DFT results

Crystal	Space group	Case	Theory	Result
Ta5TiC3	C2/m, no. 12	(001) face, top layer Ta, then Ta2C and Ta and, on the other side, top layer C, then Ti	r²SCAN	average surface energy 2.92 J/m²; tensile surface stress averaged over both faces and all in-plane directions 1.9 N/m
Al2Ga4La3	C2/m, no. 12	(100) face, top layer La, then Ga and, on the other side, top layer Ga, then Al	r²SCAN	average surface energy 1.23 J/m²; tensile surface stress averaged over both faces and all in-plane directions 0.0 N/m
Mn2DyO5	Pbam, no. 55	(010) face, top layer Mn, then O and, on the other side, top layer Dy, then 2 O	r2SCAN+U	average surface energy 1.77 J/m²; offset of the empty surface band minimum below the bulk CBM 0.98 eV; tensile surface stress averaged over both faces and all in-plane directions 0.7 N/m
Sn4Rh6B	P6_3/mmc, no. 194	(0001) face, top layer 3 Rh, then Sn and, on the other side, top layer 2 Sn, then 3 Rh	r²SCAN	average surface energy 1.55 J/m²; tensile surface stress averaged over both faces and all in-plane directions 1.4 N/m
RuSr4O6	R-3c, no. 167	(01-12) face, top layer O, then 2 Sr and, on the other side, top layer O, then Sr	r²SCAN	average surface energy 1.18 J/m²; tensile surface stress averaged over both faces and all in-plane directions 1.0 N/m
YbZn2As2	P-3m1	(10-10) surface, ending in ZnAs over ZnAs and, on the other side, ending in Yb over ZnAs	r²SCAN	average surface energy 1.00 J/m²; tensile surface stress averaged over both faces and all in-plane directions 0.9 N/m
Mg2MnTi3S8	R-3m	(01-12) surface, ending in half a plane of Mg over 2 S and, on the other side, ending in half a plane of Mg over Ti2S4	r²SCAN	average surface energy 0.58 J/m²; tensile surface stress averaged over both faces and all in-plane directions 0.9 N/m
YNi2Si2	I4/mmm	(101) surface, ending in Y over Ni and, on the other side, ending in Ni over Si	r²SCAN	average surface energy 1.98 J/m²; tensile surface stress averaged over both faces and all in-plane directions 0.8 N/m
ordered Mg0.2Zn0.8O	P3m1, no. 156	(10-10) face, top layer Mg2Zn3O5, then Zn5O5 and, on the other side, top layer Zn5O5, then Mg2Zn3O5	r²SCAN	average surface energy 1.19 J/m²; occupied surface-state level above the bulk VBM 0.36 eV; tensile surface stress averaged over both faces and all in-plane directions -1.4 N/m
Pd5AuGe	P4/mmm	(001) surface, ending in PdAu over 2 Pd and, on the other side, ending in 2 Pd over Ge	r²SCAN	average surface energy 1.43 J/m²; tensile surface stress averaged over both faces and all in-plane directions 1.9 N/m
AlNi2O4	Fd-3m, no. 227	(110) face, top layer NiO2, then NiAlO2 and, on the other side, top layer NiAlO2, then NiO2	r²SCAN	average surface energy 1.83 J/m²; tensile surface stress averaged over both faces and all in-plane directions 0.3 N/m
HfB12	Fm-3m, no. 225	(111) face, top layer 6 B, then 3 B and, on the other side, top layer 3 B, then Hf	r²SCAN	average surface energy 2.97 J/m²; tensile surface stress averaged over both faces and all in-plane directions 1.8 N/m
Zn3CuZr2	Pmm2, no. 25	(010) face, top layer ZrCuZn, then ZrZn2 and, on the other side, top layer ZrZn2, then ZrCuZn	r²SCAN	average surface energy 1.82 J/m²; tensile surface stress averaged over both faces and all in-plane directions 1.9 N/m
FeBaTeO6	C2, no. 5	(111) face, top layer 2 O, then Fe and, on the other side, top layer O, then O and Te	r²SCAN	average surface energy 0.71 J/m²; tensile surface stress averaged over both faces and all in-plane directions 0.9 N/m
ordered ScMg0.5Zn1.5	P-3m1, no. 164	(10-10) face, top layer ScZn, then ScZn and, on the other side, top layer MgZn, then ScZn	r²SCAN	average surface energy 1.38 J/m²; tensile surface stress averaged over both faces and all in-plane directions 1.1 N/m
GaPdZnO4	C2/m, no. 12	(11-1) face, top layer 2 O, then PdGa and, on the other side, top layer Zn, then PdGaO4	r²SCAN	average surface energy 0.92 J/m²; tensile surface stress averaged over both faces and all in-plane directions 2.6 N/m
InCu4Gd	F-43m, no. 216	(100) face, top layer Gd, then 2 Cu and, on the other side, top layer 2 Cu, then In	r²SCAN	average surface energy 1.57 J/m²; tensile surface stress averaged over both faces and all in-plane directions 2.5 N/m
ErCu4Au	F-43m	(111) surface, ending in Au over Cu and, on the other side, ending in 3 Cu over Er	r²SCAN	average surface energy 1.55 J/m²; tensile surface stress averaged over both faces and all in-plane directions 0.8 N/m
Li4(O2)3	Cc	(010) surface, ending in 2 O (out of 3 O) over 2 Li, 2 Li, 3 O, 2 O, O, 2 Li, 2 Li, O, 2 O, 3 O, 2 Li, 2 Li, 3 O and 2 O and, on the other side, ending in O (out of 3 O) over 2 O, O, 2 Li, 2 Li, O, 2 O, 3 O, 2 Li, 2 Li, 3 O, 2 O, O, 2 Li, 2 Li, O, 2 O, 3 O and 2 Li	r²SCAN	average surface energy 0.39 J/m²; tensile surface stress averaged over both faces and all in-plane directions -0.6 N/m
La2CaSe4	I-42d, no. 122	(100) face, top layer half a plane of Se, then La, 2 Se and 2 La and, on the other side, top layer half a plane of Se, then 2 Ca	r2SCAN+rVV10	average surface energy 0.75 J/m²; occupied surface-state level above the bulk VBM 0.13 eV; tensile surface stress averaged over both faces and all in-plane directions 0.5 N/m
ordered BaSe0.8S0.2	Immm, no. 71	(001) face, top layer half a plane of BaSe, then BaS and, on the other side, top layer half a plane of BaSe, then BaSe, BaSe and BaSe	r2SCAN+rVV10	average surface energy 0.66 J/m²; occupied surface-state level above the bulk VBM 0.22 eV; tensile surface stress averaged over both faces and all in-plane directions 0.4 N/m
PbCuDy	P6_3mc, no. 186	(0001) face, top layer Cu, then Pb and, on the other side, top layer Dy, then Pb	r²SCAN	average surface energy 1.47 J/m²; tensile surface stress averaged over both faces and all in-plane directions 0.5 N/m
CaPdPb	P-62m	(11-20) surface, ending in Pd (out of 3 Pd) over 2 Pb and, on the other side, ending in 2 Pd (out of 3 Pd) over Ca	r²SCAN	average surface energy 0.90 J/m²; tensile surface stress averaged over both faces and all in-plane directions 0.3 N/m
In5NiCa	P4/mmm, no. 123	(100) face, top layer CaNiIn2, then 3 In and, on the other side, top layer 3 In, then CaNiIn2	r²SCAN	average surface energy 0.74 J/m²; tensile surface stress averaged over both faces and all in-plane directions 1.2 N/m